First-principles data

Q: What does HSE06 give for the Pd6 Sn1 Te2 (100) surface (space group I4mm, #107) (thickness t = 4.0 Å) (remark: doubtful: the k-mesh, or the interpolation on it, may be too coarse)?
A: The work function Φ is 4.85 eV.

Task: estimate the HSE06 result for a neutral C vacancy (next to 6 Hf) in Hf2Zr2C3O (space group R-3m) (32-atom cell).
Answer: density of states within about 0.4 eV of the Fermi energy 0.223 states/eV per atom